{"compound": "wurtzite AlN", "space_group": "P63mc", "system": "O on N's site next to Zn on Al's site, charge +1, spin 1/2, about Cs symmetry, nucleus: Al with 4 N at 1.87 to 1.91 Å, 1.91 Å from the atom with the most spin, mean of 2 alike", "method": "HSE06", "quadrupole coupling eQVzz/h of ²⁷Al [MHz]": 4.61, "field-gradient asymmetry η": 0.49, "net spin on the atom (in its Voronoi cell) [electrons]": -0.004, "net s spin on the atom (in its PAW sphere) [electrons]": -0.002, "net p spin on the atom (in its PAW sphere) [electrons]": -0.004, "net d spin on the atom (in its PAW sphere) [electrons]": 0.003}
{"compound": "theta-aluminum(III) oxide", "system": "vacancy-hydrogen pair (V_Al–H_i), charge 0, spin 1, on the Al site with 4 O at a mean 1.77 Å, about C1 symmetry, nucleus: Al with 4 O at 1.75 to 1.80 Å, 3.4 Å from the atom with the most spin", "method": "PBEsol on HSE06 geometries", "quadrupole coupling eQVzz/h of ²⁷Al [MHz]": -7.68, "net spin on the atom (in its Voronoi cell) [electrons]": -0.001}